DFT results

compound, symmetry, case, theory, remark, result
ordered AlP0.5Sb0.5, R3m, (0001) in-plane biaxial strain of +0.8%, HSE06 hybrid DFT, -, calculated smallest direct gap 1.070 eV
NiCuAl2, P4/mmm, (001) in-plane biaxial strain of +2%, MACE-MPA-0 (machine-learned potential), without LO-TO splitting, maximum zone-center phonon frequency (no LO-TO splitting) 340 cm⁻¹
ordered Cs0.75Rb1.25O, Cm, "Cm-ordered, unlike-pair fraction 42%", RPBE, -, volume 40 Å³/atom
In3PAsSb, Imm2, -, DFT (PBEsol), -, volume 29 Å³/atom
MgMn6Sn6, P6/mmm, moments aligned ferromagnetically, DFT (PBE), -, ΔHf 0.0 eV/atom
AlGa3N4, Pmm2, -, PBE+D3(BJ), -, CBM effective mass 0.18 m_e
LiGaSiO4, C2/m, -, DFT (PBEsol), -, CBM effective mass 0.41 m_e
KZnBi, P4/nmm, -, PBEsol+D3(BJ), -, volume 28 Å³/atom
WVO4, Cmmm, moments aligned ferromagnetically, DFT (PBEsol), doubtful: it includes the strain energy of another functional's geometry, ΔHf -2.2 eV/atom
MgPbPt6O8, Pm-3, -, MACE-MPA-0 (machine-learned potential), -, VRH shear modulus G 61.23 GPa; aggregate Young's modulus Y (VRH) 165.3 GPa; C11 268.1 GPa; C12 142.0 GPa; C44 60.05 GPa
In2GaP3, Cm, -, MACE-MPA-0 (machine-learned potential), -, lowest q = 0 optical phonon frequency ν_opt (minus sign if imaginary) 55.91 cm⁻¹
ordered In0.5Ga0.5Se, I222, "ε_[010] = +0.5%, uniaxial", DFT (PBEsol), -, volume 24 Å³/atom
W2ReO9, P-3m1, (0001) in-plane biaxial strain of +2.4%, DFT (PBEsol), -, volume 14 Å³/atom
Sr2TiNbO6, I4/m, (001) in-plane biaxial strain of +2%, SevenNet-0 (machine-learned potential), -, volume 13 Å³/atom
ordered Hf0.25Zr0.75S0.5Se1.5, Pm, -, HSE03, "doubtful: the step to a band edge, which was taken from another method's bands, may not hold here", calculated band gap 0.7 eV
Ni4B3, Pnma, (001) in-plane biaxial strain of -2%, PET-MAD-S 1.6 (machine-learned potential), -, strain energy 7.438 meV per atom; mean in-plane stress σ∥ (positive = tensile) -7.467 GPa